DFT results

r2SCAN predicts that hexagonal Ba₅In₅Sn (space group P6̄m2) has a bulk resistivity times mean free path along the axis where the product is largest of 67.4 ×10⁻¹⁶ Ω m².